DFT results

Within DFT (r2SCAN), rhombohedral Li₂MnWO₆ (R3) is found to have a formation energy of -2.25 eV/atom.